Simulation summary

With r²SCAN, we obtain for LiPoO₂Br (#11) an EFG Vzz (Li) of 0.21 ×10²¹ V/m², a ηQ(Li) of 0.08, a modulus of the lithium nuclear quadrupole coupling e²Qq/h of 0.204 MHz, a highest Li NQR frequency of 0.102 MHz, an EFG Vzz (Po) of -93.3 ×10²¹ V/m² and a ηQ(Po) of 0.25.
With r2SCAN+rVV10, we obtain for LiClF (P-1) an energy above hull (E_hull) of 108 meV/atom, an E_coh of 3.37 eV atom⁻¹ and a crystallographic density Dx of 2.08 g/cc.
Calculations on V3NiIr2Ga2Al (Amm2) with r²SCAN yield an average V Bader charge of 1.09 e, an average Ni Bader charge of -1.42 e, an average Ir Bader charge of -1.83 e, an average Ga Bader charge of 0.04 e and an average Al Bader charge of 1.74 e.
With r2SCAN+U, we obtain for Na3Sc3MoO8 (C2/m) an electron density-of-states effective mass of 4.6 m₀, an effective DOS Nc (T = 300 K) of 2.5e+20 cm^-3, an E(next same-spin CB) − E(lowest CB) of 0.87 eV, a valence-band hole effective mass of 43 m₀, a hole DOS effective mass of 16 m₀ and an effective density of states in the valence band at 300 K of 1.6e+21 cm^-3.
Calculations on CuNiPdO₄ (#74) with r2SCAN+U yield an energy above hull (E_hull) of 25 meV/atom and a crystallographic density Dx of 6.46 g/cc.
Calculations on HfTa₂Mo (#71) with r²SCAN yield a reflectivity at 450 nm of 48 %, a reflectivity at 550 nm of 50 %, a reflectivity at 633 nm of 53 % and a reflectivity at 650 nm of 54 %.
Calculations on C₁₀H₁₀Cl₂CuN₂ (#14) with r2SCAN+rVV10 yield a nitrogen 2p occupation number per atom of 3.6, a DOS-weighted average of E − E_VBM over occupied N 2p states of -5.37 eV, a hydrogen 1s occupation number per atom of 0.7, a DOS-weighted average of E − E_VBM over occupied H 1s states of -6.48 eV, a copper 3d occupation number per atom of 9.3 and a DOS-weighted average of E − E_VBM over occupied Cu 3d states of -2.12 eV.
With r²SCAN, we obtain for CoRh₃Pt₂ (#12) a volume of 14.0 Å^3/atom.